Computed values

When the (001) surface of Sr₃Ga₃N₅ [No. 15] is calculated with r2SCAN meta-GGA (remark: may be polar), the surface energy is 1.04 J/m2.

When scheelite-type dysprosium niobate is calculated with PBE0, the density is 7.19 g/cm³ and the energy above competing phases is -101 meV/atom.

We ran r2SCAN+rVV10 on TlLaSe₂ [No. 166] and found that its shear modulus is 21 GPa and its Young's modulus is 55 GPa.

We ran r2SCAN meta-GGA on the (201̄) surface of Ca₂Ge₂As₃P [No. 5] (remark: perhaps lowered by a distortion) and found that its surface energy is 0.64 J/m2.

When AgIn3As2Te2 [P-4m2] (temperature: 300) is calculated with Boltzmann equation in PET-MAD, on a structure that the potential relaxed and DFT didn't, the mean width of the phonons, as a share of their frequency, at 300 K by the Boltzmann equation in a learned potential is 3.17 %, the share of the lattice thermal conductivity that is tunnelling between modes at 300 K by the Boltzmann equation in a learned potential is 2.96 %, the share of the heat-carrying phonons' scattering that is by four-phonon collisions at 300 K by the Boltzmann equation in a learned potential is 17.8 % and the free path beyond which half of the heat is carried at 300 K by the Boltzmann equation in a learned potential is 38.4 nm.

When SrAu₃Ga₄ [No. 123] is calculated with r2SCAN meta-GGA, the shear modulus is 22 GPa and the Young's modulus is 60 GPa.

Measurements on PbTiO3 (P4mm) find a density of 7.95 g/cm³ (tetragonal, single crystal, 293 K). When tetragonal lead titanate is calculated with r2SCAN+rVV10, the density is 7.96 g/cm³, the energy above competing phases is -40 meV/atom and the cohesive energy is 5.91 eV/atom.

We ran optB86b-vdW on Ca₂Cu [No. 62] and found that its magnetic moment is 0.00 μB/atom.

As measured, Y3Al5O12 (Ia-3d) has an electronic permittivity of 3.5 (garnet). We ran r2SCAN meta-GGA on yttrium aluminum garnet (YAG) and found that its electronic permittivity is 3.40, its lowest optical vibration at Γ is 120 cm⁻¹ and its highest vibration at Γ, with the longitudinal shift is 867 cm⁻¹.

We ran r2SCAN, with independent particles on Cu₃AsO₄ [No. 121] and found that its film's extinction coefficient k at 248 nm is 0.61 and its film's refractive index n at 248 nm is 1.91.

When Ag₂GaAlO₄ [No. 164] is calculated with r2SCAN meta-GGA, the density is 6.79 g/cm³, the energy above competing phases is 9 meV/atom and the cohesive energy is 4.72 eV/atom.

We ran harmonic phonons in HSE06 (as a correction to r2SCAN's) on Ca₄Ta₂O₉ [No. 165] and found that its mean phonon frequency by HSE06 is 346 cm⁻¹, its zero-point energy by HSE06 is 64.4 meV per atom, its lowest phonon among the waves that double the cell (negative if imaginary) by HSE06 is 34 cm⁻¹, its top of the phonon spectrum by HSE06 is 788 cm⁻¹, its root-mean-square displacement of O along one axis at 0 K by HSE06 is 0.0556 Å and its mean force constant of O by HSE06 is 206 N/m.

When Ca₅CdO₆ [No. 12] is calculated with r2SCAN meta-GGA, the electronic permittivity by r2SCAN is 3.76.

When Y₂CTe [No. 166] is calculated with r2SCAN meta-GGA, the volume is 22.4 Å³/atom.

We ran r2SCANh on YMoO₃ [No. 62] and found that its calculated least direct gap is 2.53 eV, its calculated band gap with spin-orbit coupling is 2.53 eV and its density is 6.38 g/cm³.

We ran r2SCAN meta-GGA on Sc₂HfN₂ [No. 166] and found that its formation energy is -1.69 eV/atom.